Calculated properties

With DFT (PBEsol), we obtain for the (110) surface of MgSc2Hf (P4/mmm) (9.0 Å film) a mean density of states in a window of roughly ±0.2 eV centred on E$_{F}$ of 1.279 states/eV per atom. With DFT (PBEsol), we obtain for Co$_{3}$Cu$_{4}$Ni (Pm, #6) an average nearest-neighbor distance around Ni (CN = 12) of 2.481 Å and an average nearest-neighbor distance around Cu (CN = 12) of 2.490 Å. With hybrid DFT (HSE06), we obtain for SrAu$_{2}$SiSe$_{4}$(100) surface (I222, #23) (6.6-Å-thick slab) an E$_{vac}$ − E$_{VBM}$ of 6.2 eV. Calculations on a neutral Ag vacancy (site 5 of 7) in AuAg14Zn (Amm2) (32-atom cell) with SOGGA yield a mean density of states in a window of roughly ±0.4 eV centred on E$_{F}$ of 0.250 states/eV per atom. With rev-vdW-DF2, we obtain for neutral Ta$_{In}$ in Ta$_{3}$In (Pm-3n, #223) (Ta-rich environment, 32 atoms per supercell) (remark: doubtful: it includes the strain energy of another functional's geometry) an energy of formation of -0.8 eV. With r²SCAN+SOC, we obtain for the (010) surface of Ti2TaMo6 (C2/m) (19.8 Å film) (remark: doubtful: it includes the strain energy of another functional's geometry) a surface formation energy of 2.9 J/m^2. Calculations on Pb$_{2}$CdS$_{3}$(001) surface (Immm, #71) (12.1-Å-thick slab) with DFT (LDA) (remark: doubtful: it includes the strain energy of another functional's geometry) yield a surface formation energy of 0.5 J/m^2. Calculations on N$_{C}$ (site 6 of 8) in W$_{3}$Si$_{5}$C$_{8}$ (Pm, #6) (1 in every 16 substituted) with DFT (r2SCAN) (remark: doubtful: the cells may differ in a second way, such as a distortion that only some of them made, so their differences needn't come from the stated change) yield a mean density of states in a window of roughly ±0.4 eV centred on E$_{F}$ of 0.253 states/eV per atom. With DFT (r2SCAN), we obtain for YbPd$_{2}$Si(010) surface (Pnma, #62) (3.4-Å-thick slab) a surface formation energy of 1.6 J/m^2. Calculations on Ti$_{2}$TaGe$_{2}$ (P4/mbm, #127) with PET-OMat-S (machine-learned potential) yield a V/N of 16 A^3/atom. Calculations on RbNa$_{2}$Bi(110) surface (Fm-3m, #225) (16.9-Å-thick slab) with DFT (LDA) (remark: doubtful: it includes the strain energy of another functional's geometry) yield a surface formation energy of 0.4 J/m^2. Calculations on neutral N$_{i}$ in Zr$_{8}$N$_{7}$ (C2/m, #12) (Zr-rich environment, 30 atoms per supercell) with PET-OMat-S (machine-learned potential) yield an energy of formation of 0.4 eV.